## Q³ α-cristobalite SiO2(101) surface (4.9 SiOH nm⁻²), band of the antisymmetric Si-H stretch of SiH2 bonded to Cl and O (one mode per cell) at the reacting site after the step O-SiMe3* + SiH2Cl2 → O-SiH2Cl* + SiMe3Cl (earlier: SiMe3(NMe2) binds at O-H and loses NMe2 as HNMe2), 1.6 nm² supercell
DFT-PBEsol results
remark: not checked against measurements; the product may have lower forms
infrared intensity (per cell, field normal to the surface): 5.7 km/mol

## otherwise hydrogen-covered silicon (110) face, band of the umbrella of SnH3 bonded to Si (one mode per cell) at the reacting site after the step SnH4(g) → SnH3* + H* (at two bonded surface atoms (bare Si and bare Si)), 1.3 nm² supercell
DFT-PBEsol results
remark: not checked against measurements; the product may have lower forms; rough, from few k-points
infrared intensity (per cell, summed over both in-plane directions): 150 km/mol